formula	space group	system	functional	result
Sr$_2$ZrTiO$_6$	C2/m	-0.8% biaxial strain in the (001) plane	r²SCAN	first-shell Sr bond distance (max.) 2.636 angstrom; lattice strain perpendicular to the (001) planes 0.594 %
CaFe2O4-type strontium indate	-	-	r²SCAN	first-shell Sr bond distance (max.) 2.742 angstrom
SrH$_2$PbO$_2$BrCl	Cm	+3% uniaxial strain along [100]	r²SCAN	first-shell Sr bond distance (max.) 2.557 angstrom; ⟨ε$_⊥$⟩ -0.703 %
Sr$_2$Mg$_3$O$_5$	Immm	-	r²SCAN	first-shell Sr bond distance (max.) 2.729 angstrom